Computed values

MoMnFe [R-3m]
functional: r2SCAN
net magnetic moment: 0.2 μB per atom

K3Cu3Ta2S8 [C2/c]
functional: r2SCAN+rVV10
gap slope with pressure: -59.0 meV/GPa
calculated gap slope with log volume: 1.04 eV
calculated least direct gap slope with log volume: 0.10 eV
hydrostatic bulk modulus: 17.6 GPa

SrAg6F8 [R-3]
functional: r2SCAN
formation energy: -1.7 eV per atom

Li3GdAt6 [C2]
functional: r2SCAN+rVV10 shifted to the HSE06 gap
refractive index at long wavelengths: 2.12
electronic permittivity: 4.49
refractive index at 589 nm: 2.20
birefringence at long wavelengths: 0.013
birefringence at 589 nm: 0.017
Abbe number: 19

SnAs3 [R-3m]
functional: r2SCAN
reflectance (450 nm): 50 %
reflectance (550 nm): 48 %
reflectance (633 nm): 47 %
reflectance (650 nm): 47 %

LaSc5Al3 [P6_3/mcm]
functional: r2SCAN
absorption of a small sphere in water (400 to 700 nm): 17 μm²/μm³
absorption of a small sphere in water (700 to 1350 nm): 5.8 μm²/μm³

Na3Pb2USe6 [C2/m]
functional: HSE06
calculated band gap: 1.7 eV

Sc2CoGa [Fm-3m]
functional: r2SCAN
bulk modulus: 93 GPa